Computed values

At the PET-MAD-S 1.6 (machine-learned potential) level, MgLa2N2 in I4/mmm, No. 139 shows a lowest zone-center optical phonon frequency (negative if imaginary) of 100.5 1/cm.
At the PBEsol level, SrVO2 in R-3m, No. 166 (keeping the CaVO2 lattice) shows a N(E) within ~0.2 eV of EF of 1.037 states/eV per atom, a mean carrier speed at the Fermi energy of 1.130 10⁵ m/s, a spin polarization ratio near the Fermi energy of 78.47 % and a largest local spin magnetic moment μ_spin of 1.839 μ_B.
According to r²SCAN, HfPbO4 in Pmmm, No. 47 (remark: without LO-TO splitting) has a highest Γ-point phonon frequency of 733 1/cm.
According to r²SCAN, CaNiAlSi2 in I-4m2 (on the lattice of CaPdAlSi2) has a calculated bandgap of 0.00 eV.
According to evGW@r²SCAN, YAgSe2 in C2/m, No. 12 has a calculated bandgap of 3.12 eV.
According to r²SCAN, Fr5CuO2Te in P4/mmm (-1% biaxial strain in the (110) plane) has a V/N of 39.8 A^3/atom.
At the rev-vdW-DF2 level, Ni5Sn in Cmmm, No. 65 shows a net magnetization of 0.02 Bohr magnetons per atom.
According to HSE06, K3LuV2O8 in P-3m1, No. 164 has a calculated bandgap of 5.00 eV.